Calculated properties

## gaseous Cr(CO)5(OH2), name: aquapentacarbonylchromium
binary-encounter-Bethe (BEB) theory on Hartree-Fock orbitals with an ωB97M-V threshold results
remark: not checked against measurements; its ionization threshold is unsure
Maxwellian electron-impact ionization rate coefficient at T_e = 2 eV: 7.8e-16 m³/s
Maxwellian electron-impact ionization rate coefficient at T_e = 3 eV: 4.1e-15 m³/s
Maxwellian electron-impact ionization rate coefficient at T_e = 5 eV: 2.1e-14 m³/s
Maxwellian electron-impact ionization rate coefficient at T_e = 10 eV: 1.1e-13 m³/s

## reaction AlH(CH3)2* → AlH(CH3)* + CH3* on the Al/Ir termination of IrAl(110) precovered by F at 9.8 per nm², 1.02 nm² surface supercell
optB88-vdW//rev-vdW-DF2 results
remark: the same calculation in rev-vdW-DF2 missed its lab check on clean surfaces' barriers; the layer has a lower arrangement that the search missed; the saddle has no imaginary mode on a rigid slab; the surface itself rearranges; the layer rearranges into a higher form than its reference, and a lower one may exist; the search may have missed a lower arrangement of the layer; may include a further rebuilding of the surface; the clean surface was searched harder than the layer; the clean surface's value is doubtful
transition-state destabilisation relative to the clean surface, both energies referenced to the gas (positive = less stable): -1.36 eV

## bare monoclinic HfO2(-111), ordered monolayer of the carboxylic acid C12H25NO2 (R-COOH → RCOO* + H*, R = 11-aminoundecyl, H* on a surface anion), 4.58 molecules per nm², 2 per cell
rev-vdW-DF2 results
remark: this kind of calculation missed its lab check; such changes were mostly too negative
work function shift ΔΦ on coating (vacuum-level step, excluding band bending): -2.22 eV

## surface reaction CH3CH2I_ads → C2H5_ads + I_ads on Ru(0001) with 5.9 × 10¹⁴ cm⁻² of preadsorbed CH3, 1.02 nm² surface supercell
RPBE//rev-vdW-DF2 results
remark: not checked against measurements
reaction energy at infinite separation of the adsorbed species: -1.06 eV

## α-quartz SiO2, (Al_Si + Sn_Si) complex, charge +1, spin 1, about C1 symmetry, nucleus: Si with 4 O at 1.59 to 1.68 Å, 4.39 Å from the atom with the most spin
DD-PBE0 on HSE06 geometries results
remark: HSE06, which gave the structure, may spread the hole too far
site spin magnetisation (Voronoi-cell integration): -0.013 electrons

## HBr-mediated Cd–S bond scission in the CdS model cluster Cd(OH)(H2O)2-SH in water, 1 M pre-complexed etchant, +3 explicit H2O, new metal-ligand bond forms first
LC-ωPBE-D3(BJ)/SMD//B3LYP-D4 results
remark: this method missed its lab check; includes the metal's uptake of water; the metal may hold too few waters
G(reactant complex) − G(separated reactants) at 25 °C: -66.4 kJ/mol
free energy of the Cd–Br bond-forming transition state TS1 relative to the isolated reactants at 25 °C: -61.1 kJ/mol
Gibbs free energy of the intermediate (bond intact, new non-water ligand on the metal) relative to the separated reactants at 25 °C: -88.0 kJ/mol
Gibbs free energy of TS2 (Cd–S bond cleavage) relative to the separated reactants at 25 °C: -31.7 kJ/mol
ΔG of the product complex vs. separated reactants (25 °C): -44.5 kJ/mol

## zinc blende Si0.5Ge0.5, Ta_Si, an ordered alloy, charge 0, spin 1/2, about D2d symmetry, nucleus: Si with 4 Ge at 2.39 to 2.40 Å, 7.87 Å from the atom with the most spin, mean of 8 alike
DD-PBE0 on HSE06 geometries results
remark: the isotropic part lacks core polarization
²⁹Si isotropic hf coupling (A_xx + A_yy + A_zz)/3: -2.31 MHz
axial component b of the ²⁹Si hyperfine tensor (A∥ = a + 2b): 0.11 MHz

## bare (0001)-oriented cobalt surface, C atom (bonded to 3 H and N; one of 2 alike) of intact adsorbed 1,3-dimethylimidazol-2-ylidene, surface coverage 1.19 nm⁻²
r2SCAN ΔSCF on r2SCAN+rVV10 geometries results
remark: its lab check passed, but had no case like this; the hole is probably overscreened in this small cell
C 1s BE (vs. E_F, one-point calibration to experiment): 285.98 eV